Computed values

- cubic calcium titanate (Pm-3m): HISS calculated band-gap energy 4.19 eV; vs measured: CaTiO3 (Pnma): band gap = 3.5 eV (powder)